Computed values

| Compound | Space group | Theory | Result |
|---|---|---|---|
| AlAuFe<sub>2</sub> | P4mm | DFT (r2SCAN) | interband ε<sub>2</sub> at 3 eV 13; interband ε<sub>2</sub> at 5 eV 8.0 |
| Be<sub>2</sub>I<sub>8</sub>Mn | C2/m | r2SCAN+U+rVV10 | net spin moment 0.27 μB/atom |
| In<sub>4</sub>LaMg<sub>3</sub> | P4/mmm | DFT (r2SCAN) | La 5d orbital occupancy per atom 2.7; La 5d-band center vs. E<sub>F</sub> (occupied states) -2.09 eV; La 4f orbital occupancy per atom 0.1; La 4f-band center vs. E<sub>F</sub> (occupied states) -1.11 eV; In 5s orbital occupancy per atom 1.4; In 5s-band center vs. E<sub>F</sub> (occupied states) -5.43 eV |
| V12FeSn3 | Pmmm | DFT (r2SCAN) | plasma energy 2.32 eV; root mean square (RMS) electron velocity on the Fermi surface 1.72 ×10⁵ m/s; electrical resistivity times electron MFP 17.6 ×10⁻¹⁶ Ω m²; minimum plasma frequency 2.03 eV; largest principal plasma frequency 2.47 eV; figure of merit ρλ along the optimal transport axis 15.9 ×10⁻¹⁶ Ω m² |
| Eu<sub>3</sub>F<sub>2</sub>K<sub>9</sub>O<sub>32</sub>Si<sub>12</sub> | P-1 | DFT (r2SCAN) | electron density-of-states effective mass 16 m_0; effective DOS N<sub>c</sub> (T = 300 K) 1.6e+21 cm⁻³; energy separation to the next conduction band of the same spin 0.05 eV; absolute energy difference between the majority- and minority-spin conduction band edges 0.00 eV; effective hole mass for density of states calculations 14 m_0; N<sub>V</sub> (300 K) 1.4e+21 cm⁻³ |
| SeTi | P2<sub>1</sub>/m | r2SCAN+rVV10 | interband ε<sub>2</sub> at 0.5 eV 74; interband ε<sub>2</sub> at 0.75 eV 23; interband ε<sub>2</sub> at 1 eV 14; interband ε<sub>2</sub> at 1.25 eV 14; interband ε<sub>2</sub> at 1.5 eV 15; interband ε<sub>2</sub> at 2 eV 14 |
| GaMg<sub>5</sub>Sn | P4/mmm | DFT (r2SCAN) | real part of the dielectric constant at a wavelength of 633 nm 3.1; imaginary relative permittivity (2nk) at 633 nm 50 |
| Zr5N6 | C2/m | DFT (r2SCAN) | interband ε<sub>2</sub> at 0.5 eV 23; interband ε<sub>2</sub> at 0.75 eV 8.7; interband ε<sub>2</sub> at 1 eV 3.4; interband ε<sub>2</sub> at 1.25 eV 5.0; interband ε<sub>2</sub> at 1.5 eV 3.5; interband ε<sub>2</sub> at 2 eV 1.6 |